Computed values

rev-vdW-DF2//r2SCAN+rVV10 predicts that the reaction SiF4(g) → SiF3* + F* (dissociative adsorption) at two bonded surface atoms (bare Si and bare Si) on Si(110) with all other surface sites terminated by H (simulation cell of area 1.25 nm²) (remark: r2SCAN+rVV10 missed its lab check on barriers) has an activation energy from the adsorbed state of 0.45 eV, a ΔE‡ relative to separated reactants of 0.22 eV, an Ea,rev of 2.02 eV and an overall energy barrier (largest rise from any state to a subsequent one) of 0.45 eV.
rev-vdW-DF2//r2SCAN+rVV10 gives the etch step *Al + *NH2 + HCl(g) + H2O(g) → *Al-Cl + H2O(g) + NH3(g) (HCl turning NH2 into NH3, with H2O as the proton's relay) on AlN(0001) surface with 3/4 ML NH2 and 1/4 ML NH3 atop the surface Al atoms (cell area 1.00 nm²) (remark: not checked against measurements; the polar slab has an unscreened field) an E_act relative to an intermediate state of 1.24 eV, an energy of the transition state relative to the isolated reactants of -0.36 eV and a reverse barrier from the adsorbed products of 1.31 eV.
RPBE//r2SCAN+rVV10 predicts that the reaction O-H* + Mn(EtCp)2 → O-Mn(EtCp)* + EtCpH (first ligand exchange) on SiO2(101) surface (α-cristobalite) bearing 4.9 OH/nm² as single silanols (surface supercell of 1.63 nm²) (remark: r2SCAN+rVV10 missed its lab check on barriers; a higher saddle may lie on the way; a spin crossing wasn't calculated) has an activation energy from the adsorbed state of 1.43 eV, a reverse barrier from the adsorbed products of 0.73 eV and an overall energy barrier including desorption (largest rise from any state to a later one) of 1.43 eV.
HSE06-D3(BJ)//r2SCAN+rVV10 predicts that the reaction Mo(CO)6 → Mo(CO)5* + CO on amorphous MoO3 with 4.1 OH per nm² (a model of molybdenum's native oxide) (1.46 nm² cell) (remark: r2SCAN+rVV10 missed its lab check on barriers; from a constrained structure, not a true saddle; one patch of a glass that a learned potential made) has an activation barrier from the adsorbed state of 1.46 eV and an apparent barrier (transition state vs. separated reactants) of 0.78 eV.
RPBE//r2SCAN+rVV10 gives the reaction BCl* → B* + Cl* (decomposition of an adsorbed fragment; the group's Cl moves to a surface Ge atom that is three or more bonds from its site) bridging neighbouring atoms of two dimers in one row (Ge and Ge) on otherwise clean Si(001)-(2×1) with all first-layer atoms being Ge (surface supercell of 2.36 nm²) (remark: r2SCAN+rVV10 missed its lab check on barriers; the surface rearranged as it relaxed) a barrier height of 1.17 eV and an Ea,rev of 0.38 eV.
ωB97M-V//r2SCAN+rVV10 predicts that the reaction O-H* + Ru(EtCp)(NC4H4) → O-Ru(EtCp)* + pyrrole (Ru(EtCp)(NC4H4) = (ethylcyclopentadienyl)(pyrrolyl)ruthenium) on hydroxylated m-ZrO2(-111) slab carrying 4.5 bridging OH per nm² (supercell area of 1.33 nm²) (remark: r2SCAN+rVV10 missed its lab check on barriers; a higher saddle may lie on the way; a lower path may exist) has an activation barrier from the adsorbed state of 2.02 eV and an apparent barrier (transition state vs. separated reactants) of 0.21 eV.
RPBE//r2SCAN+rVV10 predicts that the etch step (*N)3Si(NH2) + HF(g) + H2O(g) → (*N)2SiF(NH2) + *NH + H2O(g) (HF breaking the Si-N back bond, with H2O as the proton's relay) on a-Si3N4 with 4.3 NH2/nm² and 4.3 NH/nm² (reaction site: Si, initial bonds to N: 1.73, 1.73, 1.79 and 1.79 Å, bond broken: 1.79 Å, cell area: 1.16 nm²) (remark: r2SCAN+rVV10 missed its lab check on barriers; a higher saddle may lie on the way; a lower path may exist; its edge-sharing tetrahedra may be unusually reactive; one patch of a glass that a learned potential made; one site of one small amorphous model; the surface is metastable, as it has a lower form) has an activation energy from the adsorbed state of 1.38 eV, an E(TS) − E(separated reactants) of 0.36 eV and a reverse barrier from the adsorbed products of 0.36 eV.
ωB97M-V//r2SCAN+rVV10 predicts that the reaction F* + BuSH → SBu* + HF (BuSH = butanethiol) on fluorine-functionalized amorphous HfO2 at a coverage of 6.7 F/nm² (supercell area of 1.19 nm²) (remark: r2SCAN+rVV10 missed its lab check on barriers; includes a rearrangement of the surface; one patch of a glass that a learned potential made; the slab has a lower form) has an activation barrier from the adsorbed state of 1.33 eV.
HSE06-D3(BJ)//r2SCAN+rVV10 predicts that the reaction PH3 → PH2* + H* (with the H going to the surface's N or O, opening one of the surface's Si-N bonds) on amorphous Si2N2O functionalized with NH2 at 1.7/nm², OH at 3.4/nm² and NH at 3.4/nm² (supercell area of 1.18 nm²) (remark: r2SCAN+rVV10 missed its lab check on barriers; its edge-sharing tetrahedra may be unusually reactive; one patch of a glass that a learned potential made; the slab has a lower form) has an activation barrier from the adsorbed state of 1.84 eV and an apparent barrier (transition state vs. separated reactants) of 1.43 eV.
rev-vdW-DF2//r2SCAN+rVV10 predicts that the etch step (*Ge)3GeH + H2O(g) → (*Ge)2GeH(OH) + *GeH (H2O breaking the Ge-Ge back bond) on H-terminated Ge(111) (one H per surface Ge atom) (in-plane cell area of 1.25 nm²) (remark: r2SCAN+rVV10 missed its lab check on barriers) has an activation energy from the adsorbed state of 1.92 eV, an E(TS) − E(separated reactants) of 1.81 eV, an Ea,rev of 0.90 eV and an overall energy barrier (largest rise from any state to a later one) of 1.92 eV.
RPBE//r2SCAN+rVV10 gives the etch step *RuO3 + *Cl → RuO3Cl(g) (the Ru is an adatom, and takes Cl from the terrace) on Ru(0001) with its terrace covered by 1.0 Cl per nm² (cell area 1.01 nm²) (remark: not checked against measurements; a higher saddle may lie on the way; a lower path may exist; a structure isn't fully relaxed) an activation energy barrier of 1.22 eV.
RPBE//r2SCAN+rVV10 gives the reaction triazole → C2H2N3* + H* (by C-H scission; triazole = 1,2,4-triazole) on pristine Mo(110) (supercell area of 1.12 nm²) (remark: r2SCAN+rVV10 missed its lab check on barriers) an activation barrier from the adsorbed state of 0.63 eV and an apparent barrier (transition state vs. separated reactants) of -0.15 eV.